{"compound": "rhombohedral Fe9ThGd2", "space_group": "R3m, #160", "method": "PBEsol+U", "remark": "doubtful: it includes the strain energy of another functional's geometry", "excess enthalpy over a mechanical mixture of R-3m ThFe3 and R-3m GdFe3 [meV atom⁻¹]": -2.921}